Computed values

1. half-Heusler YPtSb, H at an interstitial site (H_i): HSE06 ε(+/-) − Ev 0.13 eV, Ec − ε(+/-) 0.66 eV
2. Tl2GeSe3 (P-1), Se vacancy, site 2i at 0.24 0.78 0.08: DD-RSH-CAM (remark: further charges may be stable; From another starting structure this defect rearranged the whole cell, so a lower form exists, its energies are upper limits, and its levels may be wrong) ε(2+/0) − Ev 0.24 eV, Ec − ε(2+/0) 1.49 eV
3. zinc-blende CdS (F-43m), Cr at an interstitial site (Cr_i): DD-RSH-CAM (remark: further charges may be stable) ε(2+/+) − Ev 1.77 eV, Ec − ε(2+/+) 0.92 eV
4. TbSF (P4/nmm), vanadium-for-Tb substitution: HSE06 (remark: 4f levels left out) ε(+/0) − Ev 0.10 eV, Ec − ε(+/0) 2.07 eV, ε(0/-) − Ev 1.25 eV, Ec − ε(0/-) 0.93 eV
5. BaGa2Si2O8 (C2/c), Sn-for-Ga substitution (Sn_Ga), Wyckoff site 8f, x = 0.08, y = 0.12, z = 0.53: r2SCAN with HSE06 band edges ε(+/0) − Ev 4.20 eV, Ec − ε(+/0) 1.80 eV, ε(0/-) − Ev 4.21 eV, Ec − ε(0/-) 1.79 eV
6. SrTiN2 (P4/nmm), Cr-for-Ti substitution (Cr_Ti): r2SCAN with HSE06 band edges (remark: further charges may be stable) ε(2+/+) − Ev 0.36 eV, Ec − ε(+/0) 0.26 eV
7. Cu6Zn3Sn3Se4S8 (Cm), F on S's site, site 4b at 0.21 0.24 0.93: DD-RSH-CAM ε(+/-) − Ev 0.87 eV, Ec − ε(+/-) 0.36 eV
8. 3C-SiC, N-for-C substitution (N_C): DD-RSH-CAM (remark: further charges may be stable) ε(+/0) − Ev 2.41 eV [measured: SiC (3C, F-43m): defect level below the conduction band = 55 meV (for N, 298 K, donor)]
9. Zn2SnSiP4 (I-4), Gd-for-Zn substitution (Gd_Zn), 2c position, (x, y, z) = (0, 0.5, 0.25): r2SCAN with HSE06 band edges (remark: 4f levels left out) ε(+/0) − Ev 1.73 eV, Ec − ε(+/0) 0.22 eV, ε(0/-) − Ev 1.84 eV, Ec − ε(0/-) 0.11 eV
10. β-Ga2O3, Zr-vacancy pair (Zr_Ga–v_O): PBE0 ε(+/0) − Ev 4.47 eV
11. Hf2ZrPt4Sb4 (I-42m), missing Sb atom (v_Sb), 4e site (0, 0, 0.27): DD-RSH-CAM ε(+/0) − Ev 0.27 eV, Ec − ε(+/0) 1.01 eV, ε(0/-) − Ev 0.49 eV, Ec − ε(0/-) 0.80 eV
12. Ag2SnTeS2 (Imm2), Sb-for-Sn substitution (Sb_Sn): HSE06 ε(+/0) − Ev 0.46 eV, Ec − ε(+/0) 0.48 eV, ε(0/-) − Ev 0.93 eV, Ec − ε(0/-) 0.01 eV
13. α-BaZn2As2 (Pnma), Zn interstitial (Zn_i): HSE06 (remark: further charges may be stable) ε(2+/+) − Ev 0.52 eV, Ec − ε(2+/+) 0.25 eV
14. SrCaSn (Pnma), Sn vacancy: DD-RSH-CAM (remark: further charges may be stable) ε(2+/+) − Ev 0.43 eV, Ec − ε(2+/+) 0.18 eV
15. Ba2TiS4 (Pnma), S interstitial (S_i): r2SCAN+rVV10 with HSE06 band edges ε(0/2-) − Ev 2.18 eV, Ec − ε(0/2-) 0.77 eV
16. GaNbO4 (C2/m), Ti on Nb's site: r2SCAN with HSE06 band edges ε(0/-) − Ev 1.25 eV, Ec − ε(0/-) 3.87 eV